{"formula": "ZnB4Sn", "sg": "Pmmm, No. 47", "xc": "rev-vdW-DF2", "density of states N(E) averaged over approximately EF ± 0.2 eV [states/eV per atom]": 0.251}
{"formula": "Nb3WS4Se4", "case": "freestanding sheet", "xc": "DFT-LDA", "density of states N(E) averaged over approximately EF ± 0.2 eV [states/eV per atom]": 0.620}
{"formula": "ThNi2", "sg": "Fd-3m, No. 227", "xc": "r²SCAN", "density of states N(E) averaged over approximately EF ± 0.2 eV [states/eV per atom]": 1.012, "polycrystalline shear modulus in the Voigt-Reuss-Hill approximation [GPa]": 44.01, "Young's modulus (Voigt–Reuss–Hill average) [GPa]": 119.5, "c11 [GPa]": 187.5, "c12 [GPa]": 115.9, "c44 [GPa]": 50.51}
{"formula": "CsCl-type LiAu", "xc": "PW91", "density of states N(E) averaged over approximately EF ± 0.2 eV [states/eV per atom]": 0.243}
{"formula": "simple cubic Bi", "sg": "Pm-3m, No. 221", "xc": "GGA-PBEsol", "density of states N(E) averaged over approximately EF ± 0.2 eV [states/eV per atom]": 0.563}
{"formula": "Ga2NAs", "sg": "R3m, No. 160", "case": "applied [11-20]–[0001] shear of +2.25%", "xc": "r²SCAN+D3(BJ)-ATM", "density of states N(E) averaged over approximately EF ± 0.2 eV [states/eV per atom]": 0.123}
{"formula": "SiGa", "sg": "Fm-3m, No. 225", "xc": "LDA+SOC", "density of states N(E) averaged over approximately EF ± 0.2 eV [states/eV per atom]": 0.405, "average band velocity magnitude at EF [10⁵ m/s]": 13.54}
{"formula": "TaWC2", "sg": "P-6m2", "xc": "GGA-PBE", "density of states N(E) averaged over approximately EF ± 0.2 eV [states/eV per atom]": 0.389, "average band velocity magnitude at EF [10⁵ m/s]": 6.420}
{"formula": "LaTi3Si4", "sg": "Pm", "case": "-3.6% biaxial strain in the (010) plane, other dimensions held", "xc": "DFT-LDA", "density of states N(E) averaged over approximately EF ± 0.2 eV [states/eV per atom]": 0.560, "strain energy per atom [meV/atom]": 42.12, "average in-plane stress (tensile positive) [GPa]": -11.80}
{"formula": "WNbC2", "sg": "P4/mmm, No. 123", "xc": "WC", "density of states N(E) averaged over approximately EF ± 0.2 eV [states/eV per atom]": 0.404, "average band velocity magnitude at EF [10⁵ m/s]": 8.132}
{"formula": "MoReS4", "case": "sheet, +1.5% biaxial strain in its plane", "xc": "GGA-PBEsol", "density of states N(E) averaged over approximately EF ± 0.2 eV [states/eV per atom]": 0.581, "strain energy per atom [meV/atom]": 4.851, "average in-plane stress (tensile positive) [N/m]": 1.809}
{"formula": "MnFe2Ni3", "sg": "Pmmm, No. 47", "xc": "GGA-PBE", "density of states N(E) averaged over approximately EF ± 0.2 eV [states/eV per atom]": 1.047, "spin polarization near the Fermi level [%]": 28.19, "largest local magnetic moment (spin contribution) [μB]": 2.446}